DFT results

[r2SCAN0] ordered Ca3Mg0.875Hg0.125O4 [Fmmm]: energy of formation = -2.99 eV/atom
[r²SCAN] Al2SiTe [I-42d]: density = 3.29 g/cm³, energy above competing phases = 37 meV/atom, cohesive energy = 3.73 eV/atom
[HSE06] Cr4Sn3Ru(PO4)8 [Cm] (remark: the magnetic order is undecided): net moment = 0.29 μB/atom
[HSE06] cubic CaZrO3 [Pm-3m]: computed band gap = 4.88 eV
[RPBE] Co [Fm-3m], (111) surface (remark: on (111)): barrier to splitting gaseous CO2 in RPBE = 0.931 eV, transition-state energy for splitting CO2 in RPBE = 0.93 eV, energy of CO2's fragments side by side in RPBE = -0.06 eV
[r²SCAN] YMg5Pd6(20-1) [Cmmm]: surface energy = 1.11 J/m2
[r²SCAN] Y6OsO12 [R-3]: volume = 13.5 Å³/atom
[G0W0 from r2SCAN] Cs3(CO3)Cl [Pnma]: computed band gap by G0W0 = 5.74 eV
[r2SCAN+rVV10] K2Te3 [Pnma] (remark: no self-trapped carrier was found): hole self-trapping energy = 0.00 eV
[r2SCAN+rVV10] Sc4AuGa3 [Pm] (remark: the magnetic order is undecided): net moment = 0.05 μB/atom
[LDA] TiAl3-type TaGa3: shear modulus = 95 GPa, Young's modulus = 237 GPa
[LDA] Hf2Si(101) [I4/mcm]: surface energy = 2.48 J/m2
[r2SCAN+rVV10] MgRh2Te4 [C2/m], no spin: volume = 25.1 Å³/atom
[an optimally tuned hybrid (PBE-based)] chalcopyrite MgSiP2 [I-42d]: computed excess of the least direct gap over the band gap, by the optimally tuned hybrid = 0.00 eV, tuned share of exact exchange at short range = 25.5 %, spread of the Wannier function that it's tuned on = 2.93 Å²
[the study of a defect (r2SCAN, against HSE06's band edges)] Ba5Sc6O14 [Cmc21], point defect Zn_{i}: defect's formation energy in mid-gap, under the growth that favours it = -0.19 eV, interstitial's formation energy in mid-gap, from its element = -0.26 eV
[RPBE] TiOF(100) [P21/c]: adsorption energy of N by RPBE = 0.02 eV
[r2SCAN+rVV10] Bi10Se3 [R-3m]: shear modulus = 19 GPa, Young's modulus = 50 GPa
[r2SCAN+rVV10] Sc4SiS2 [Cmcm]: net moment = 0.00 μB/atom
[RPA on RPBE's orbitals, for r2SCAN+rVV10's lowest face] CaY2O2 [I4/mmm]: surface energy by the RPA = 0.74 J/m²
[r2SCAN+rVV10] NaH2As3O9 [P-1]: net moment = 0.00 μB/atom
[r²SCAN] Mg3Pt2In [Fd-3m]: energy of formation = -0.69 eV/atom
[r²SCAN] MgCdO2 [R-3m], neutral O vacancy: change of the net moment by a vacancy = 0.00 μB
[r²SCAN] Gd7Ni8SbO16 [P-1]: bulk modulus = 110 GPa
[r²SCAN] CuCd2GaSe4 [I-42m]: computed band gap = 0.53 eV